First-principles data

crystal	case	functional	remark	result
amorphous SiO₂ with a surface OH density of 4.1 nm⁻²	reaction (O)2Si(OEt)2* + H2O → (O)2Si(OH)(OEt)* + EtOH (co-reactant's ligand exchange; following O-H* + Si(OEt)4 → O-Si(OEt)3* + EtOH and then O-H* + O-Si(OEt)3* → (O)2Si(OEt)2* + EtOH; the grafted Si is bonded to two O of the surface), 1.45 nm² surface cell	RPBE//r2SCAN+rVV10	r2SCAN+rVV10 missed its lab check on barriers; one patch of a glass that a learned potential made	ΔE‡ relative to the adsorbed reactants 1.74 eV; barrier height measured from the separated reactants 1.56 eV; ΔE‡_rev (adsorbed products → TS) 1.78 eV
Si(100)-(2×1), with one H on each dimer atom	reaction Si-H* + Sn(iPr)(NMe2)3 → Si-Sn(iPr)(NMe2)2* + HNMe2 (ligand exchange on a hydrogen-ended surface), 1.18 nm² cell	RPBE//r2SCAN+rVV10	not checked against measurements	ΔE‡ relative to the adsorbed reactants 0.34 eV; barrier height measured from the separated reactants 0.87 eV; ΔE‡_rev (adsorbed products → TS) -0.29 eV
amorphous GeSe₂ network	reaction Se-Se + CH3OH → Se-OCH3 + H-Se of one molecule with one Se-Se bond, via the lowest-energy TS located among the bonds studied	rev-vdW-DF2 on r2SCAN+rVV10 geometries	barely checked against measurements; a learned potential made the glass; probably about 0.2 eV too low, to judge by coupled cluster on molecules; a higher saddle may lie on the way	energy barrier relative to the most stable pre-reaction complex at the bond 1.57 eV
clean (001) surface of anatase TiO₂	etch step (*Cl)2(*O)TiCl2 → the surface without it + TiCl4(g) (TiCl4 leaving; once the site has reacted with 4 HCl), surface unit cell of 1.28 nm²	RPBE//r2SCAN+rVV10	not checked against measurements; it's only for a move to another site; the saddle may be that of another motion; the surface is metastable, as it has a lower form	reaction barrier 0.92 eV; barrier for the reverse step, starting from the adsorbed products 0.25 eV